Simulation summary

SrLaAg2Ge2 in P-3m1, neutral Ag vacancy, 24-atom cell | r2SCAN+SOC | density of states within about 0.4 eV of the Fermi level 0.611 states/eV per atom
Ba3Au9Sn2 in C2/m, neutral Sn vacancy defect (Vac_Sn), 28-atom cell | DFT-PBEsol | density of states within about 0.4 eV of the Fermi level 0.380 states/eV per atom
Y3Zn4Al7 in C2/m | DFT-r2SCAN | density of states within about 0.4 eV of the Fermi level 0.342 states/eV per atom
WCoGe2Si2 in P4/mmm | optB88-vdW | density of states within about 0.4 eV of the Fermi level 0.353 states/eV per atom